formula  space group  system  expt.  functional  remark  CBM effective mass [m_0]
Ti2N2O  Cmc2_1  -  -  WC  -  0.94
YNbO4  I41md  -  -  PBE+U  doubtful  2.81
Sn3Se4S2  -  sheet, +1% uniaxial strain in its plane, at right angles to a shortest lattice vector  -  PBE  -  0.35
Cd2ZnTe3  Cm  -1% uniaxial strain along [001]  -  BLYP+D3  -  0.06
Cd5ZnS5Se  P2  uniaxial strain ∥ [001]: -1.5%  -  LDA  -  0.09
SnSiO4  F-43m  under an applied pressure of 0.5 GPa  -  PBEsol  -  0.48
KLiNb2O6  R3m  -0.8% biaxial strain in the (0001) plane  -  PBEsol  -  1.85
W2MoS4Se2  -  two-dimensional crystal, biaxial in-plane strain ε = +2%  -  GFN1-xTB (tight binding)  -  0.45
Ti2SnSiO8  Pmmm  -  -  PBEsol  -  0.77
ScInO3  R3c  under biaxial strain of -0.75% in the (10-10) plane  -  TPSS  -  0.39
ZnS  P6_3mc  under biaxial strain of +1.6% in the (11-20) plane  unstrained ZnS (phase not stated): electron mass 0.28 m_e (at Γ)  PBEsol  -  0.16
SnGeS4  I-4  -  -  mBJ  -  0.54
CaPbZr2O6  I-42m  -  -  PBEsol  doubtful  0.50
Te2MoO9  P-3m1  at 6 GPa  -  PBE  doubtful: the gap is so narrow that the bands may be inverted  0.20
LuBiTa2Se8  Cm  -  -  PBE  -  0.37
Sb2STe2  R3m  -  -  PBE+D3  -  0.52
SnBr2  Pnma  -3.6% (001) biaxial strain, out-of-plane dimension fixed  -  vdW-DF-C09  doubtful  0.84
CaF2  Pnma  uniaxial strain ∥ [010]: -3%, transverse dimensions constant  -  r²SCAN  -  1.19
GaAl3O6  R-3  +1% uniaxial strain along [11-20]  -  PBE  -  0.36
LaScO3  P3m1  -  -  PBE  -  0.98
HfP2S6  Fdd2  -  -  PBE  -  1.59
MoWTe4  P-6m2  -  -  PBEsol  -  0.45
In2Sc4BN7  Imm2  -  -  SCAN  doubtful  1.38
AlBN2  R3m  +1% biaxial strain in the (0001) plane  -  TPSS  -  0.41